First-principles data

V_As near the Al2O3/GaAs(001) interface (Ga-terminated GaAs) (1.7 Å inside GaAs from interface 1, the cation-terminated top GaAs (001) surface capped by Al2O3) was studied in r²SCAN (remark: one site in one model; the defect moves or rebonds away from this site; includes a wider rearrangement of the stack; a lower state of another sort isn't counted; the same calculation in HSE06 missed its lab check), where its +1/-1 CTL relative to the GaAs VBM equals 0.65 eV.
V_As near the HfO2/GaAs(001) interface (Ga-terminated GaAs) (1.8 Å into the GaAs from interface 1, the upper cation-terminated (001) face of GaAs against HfO2, site bonded to 4 Ga) was studied in HISS (remark: one site in one model; the same calculation in HSE06 missed its lab check), where its +3/+1 CTL relative to the GaAs VBM equals 0.30 eV, its +1/0 CTL relative to the GaAs VBM equals 1.19 eV and its 0/-1 CTL relative to the GaAs VBM equals 1.16 eV.